{"compound": "A15 triniobium germanide", "method": "DFT (r2SCAN)", "formation energy [eV per atom]": -0.3}
{"compound": "Laves phase U₂Fe₃Ge", "method": "DFT (r2SCAN)", "formation energy [eV per atom]": -0.1}